Computed values

Calculations on the gas-phase conversion of GeH4 to GeH3N(CH3)2 via protonolysis by HN(CH3)2 with release of H2 with CCSD(T)//ωB97X-D3(BJ) (remark: the same calculation in ωB97M-V missed its lab check on activation energies; its basis overbinds saddles with such heavy atoms, so the barrier is probably too low) yield an activation enthalpy at 298 K relative to the separated reactants on the singlet surface of 179.5 kJ/mol.
Calculations on a Ga atom (bonded to 4 O at 1.86 to 1.92 Å) in amorphous indium-gallium oxide (1:5 In:Ga) (defect-free, quenched sample 7) with r²SCAN with semicore states (remark: such values missed their lab check; a learned potential made the glass) yield a ⁷¹Ga quadrupolar coupling constant C_Q of -25.3 MHz.
With PBEsol on r²SCAN geometries, we obtain for one impact of a neutral 35 eV Ar atom on (2×1) O overlayer of 0.5 ML coverage on Mo(110), O in threefold hollows (incident along the normal, aimed at a point 0.1 Å from the middle of the widest gap between the top atoms, on a line that passes 1.57 Å from Mo 0.1 Å below the top and 1.60 Å from Mo 0.1 Å below the top, slab at 0 K, at the moment of the greatest force on the projectile) (remark: not checked against measurements; one trajectory, not a mean) a potential energy with respect to the substrate at rest and the projectile at infinite separation of 17.03 eV.
With G0W0@ωB97X-D3(BJ)//ωB97X-D3(BJ), we obtain for gaseous Zn(SiCl3)Cl (name: chloro(trichlorosilyl)zinc) (remark: not checked against measurements) a binding energy of occupied level 8, counted from the highest, with levels of like energy grouped of 14.8 eV, a binding energy of occupied level 9, counted from the highest, with levels of like energy grouped of 17.6 eV, a binding energy of occupied level 10, counted from the highest, with levels of like energy grouped of 18.4 eV, a binding energy of occupied level 11, counted from the highest, with levels of like energy grouped of 18.6 eV, a binding energy of occupied level 12, counted from the highest, with levels of like energy grouped of 24.7 eV and a binding energy of occupied level 13, counted from the highest, with levels of like energy grouped of 25.5 eV.
With r²SCAN+rVV10, we obtain for the band of the Al-O stretch of O bonded to two Al and C (mixed with the rock of CH3 bonded to C; skeletal bend at Al bonded to C and three O; one mode per cell) at the reacting site after the step O-SiMe3* + [AlMe2(OiPr)]2 → O-Al2Me3(OiPr)2* + SiMe4 (earlier: SiMe3(NMe2) binds at O-H and loses NMe2 as HNMe2) on α-cristobalite SiO2(101) slab bearing 4.9 single silanols (≡Si-OH) per square nanometer of surface (1.6 nm² cell) (remark: not checked against measurements; the product may have lower forms) an IR intensity per cell from the dynamic dipole normal to the surface of 0.1 km/mol.
With r²SCAN, we obtain for cleavage along the (0001) plane of hexagonal scandium (Sc) (space group P6_3/mmc, no. 194) (cut between atomic planes 2.59 Å apart) (remark: not checked against measurements; a lower, probably false magnetic state was set aside) a relaxed cleavage energy (sum over both faces, 1×1 cell) of 2.77 J/m^2, a rigid W_sep (both faces together, unrelaxed) of 2.79 J/m^2, a σ_max of the rigid traction–separation curve of 11.5 GPa, a critical opening δc at peak cohesive stress of 0.95 angstrom and a rigid decohesion energy per bond crossing the cleavage plane of 0.56 eV.
Calculations on Si-doped 2H-MoSe2 (P63/mmc) with 2.08% of Se sites substituted (6.7×10²⁰ cm⁻³) (bulk layered crystal, periodic array of neutral dopants, at the undoped r2SCAN+rVV10 lattice, no spin-orbit coupling) with HSE06 on r²SCAN+rVV10 geometries (remark: not checked against measurements; other states lie between the host-like edges) yield a calculated dopant-induced band-gap change ΔEg between host-derived band edges of 0.066 eV and a calculated energy gap between the highest occupied and lowest unoccupied bands of the doped cell on the k-point mesh of 1.109 eV.
With GGA-PBEsol, we obtain for a 6-atom Zn cluster on Ru(0001), with a full layer of H in fcc hollows (lowest form found, unreacted with the surface) (remark: the same calculation in r2SCAN+rVV10 missed its lab check; a larger cell may hold a lower, longer shape; rests on an intact structure that is metastable against reacting with the surface) a cluster binding energy per atom vs. separated adatoms on the surface (positive = bound) of 0.54 eV, a detachment energy of one atom to an isolated adatom of 0.68 eV, an energy per metal atom referenced to the bulk phase of the metal of 0.36 eV, an energy released per atom on forming the adsorbed cluster from free gas-phase atoms (positive if exothermic) of 1.22 eV and a fragmentation energy into adsorbed clusters of 3 and 3 atoms of 0.51 eV.
Calculations on a surface As atom (bonded to 3 Ga, and to Mo of the adsorbate; 0.2 Å below the adsorbate-free surface's top heavy atom) beside intact adsorbed MoF6 on bare GaAs(110) (coverage 0.74 per nm²) with r²SCAN ΔSCF on r²SCAN+rVV10 geometries (remark: its lab check passed, but had no case like this; its calibration, in a metal, may not carry over) yield an EB(As 3d5/2) (adsorbate-free surface E_vac = 0, calibrated to one experimental line) of 45.93 eV.
With LDA on r²SCAN+rVV10 geometries, we obtain for a shorted capacitor of wurtzite Al0.67Sc0.33N (0001) between Ti-ended TiN(111) electrodes (8 cation planes thick, ordered alloy with zigzag chains of the rarer cation, rock-salt TiN strained to fit the film, single domain, with 1/3 F added for each outermost cation at its top interface, polarized toward the top interface) (remark: the same calculation in HSE06 missed its lab check; the electrode is strained by up to 5.6%) an n-type Schottky barrier with polarisation pointing away from the interface of 0.39 eV, a Φn (P pointing toward the interface) of 0.96 eV, a hole Schottky barrier height with polarization pointing away from the interface of 2.38 eV and a Schottky barrier for holes ΦBp (P toward the contact) of 1.82 eV.
With r²SCAN+rVV10, we obtain for Cl-covered In0.5Ga0.5As(110) at a coverage of 4.1 Cl atoms/nm², starting from the clean surface (1.46 nm² cell) (remark: a rebuilt layer, which a real surface needn't reach; the alloy is an ordered stand-in) a Bader charge averaged over added Cl bonded to 1 Ga and 1 In of -0.61 e, a mean Cl-In bond length for added Cl bonded to 1 Ga and 1 In of 2.559 angstrom and a mean Cl–Ga interatomic distance for added Cl bonded to 1 Ga and 1 In of 2.351 angstrom.
Calculations on a Zn atom (neighbours O at 1.95, 1.96 and 2.02 Å; H at 1.62 Å; nearest metal Zn at 2.65 Å; 1.62 Å from the defect) at an O vacancy holding one H (charge -1; as H on metal; the missing O was bonded to 3 Zn; nearest metals Zn at 1.7 Å, Zn at 1.7 Å, Zn at 2.8 Å, Zn at 3.1 Å and In at 3.1 Å) in amorphous indium-zinc oxide (1:2 In:Zn) with r²SCAN ΔSCF (remark: not checked against measurements; a learned potential made the glass; it may ionize in a larger cell; metals trap two of the electrons, and in HSE06 such forms are almost never as stable as charge +1; includes a lasting rearrangement of the glass; without the cell's charged background, about 0.2 eV higher per unit of positive charge) yield a Zn 2p chemical shift in binding energy, referenced to the average of all Zn sites in the defect-free film of 0.21 eV.
Calculations on a complex of substitutional Si on the Al site and substitutional Y on the Al site in wurtzite aluminum nitride (space group P6_3mc, no. 186) (charge 0, spin 1/2, about C1 symmetry, nucleus: Si with 4 N at 1.76 to 1.87 Å, part of the defect and with the most spin) with r²SCAN on HSE06 geometries yield a net unpaired spin inside the atomic Voronoi polyhedron of 0.237 electrons.
Calculations on one Kr atom in amorphous-phase Y2Si2O7 (at one cell's bottleneck, in a ring of 2 Y, 5 Si and 7 O atoms, centred 1.41 Å from the nearest atom of the undisturbed glass, closest contact Kr to O 2.57 Å, at the transition state) with r²SCAN+rVV10 (remark: a learned potential made the glass; bonds of the glass change; a lower path may be missing) yield a highest harmonic vibrational wavenumber of the guest in the rigid glass of 200 1/cm and a 2nd highest harmonic frequency of the guest (host atoms fixed) of 100 1/cm.
Calculations on an O atom (in CO; bonded to C; O-C 1.18 Å) of reacted Cr(CO)6 (split into C4CrO4 (on Rh) and 2 × CO (on Rh)) on bare Rh(111) slab (coverage 1.01 per nm²) with r²SCAN on r²SCAN+rVV10 geometries (remark: other products may be lower) yield a ground-state Bader charge of O of -1.09 e, a Q_Bader of O (final state, incl. core-hole charge) of -0.72 e and an adsorbate's uptake of Bader electrons in response to core ionisation (overstates the charge transfer) of 0.93.
Calculations on a shorted capacitor of polar (Pca21) HfO2 (001) between W(110) electrodes (8 cation planes thick, bcc W strained to fit the film, abrupt single-domain model, polarization counted from cubic fluorite, with 1/2 N added for each outermost cation at its top interface, polarized toward the top interface) with r²SCAN+rVV10 (remark: not checked against measurements; includes any change in the interface's reconstruction) yield a formation energy with respect to the stoichiometric interface and N2 at 0 K, without corrections of -2.19 eV per N added.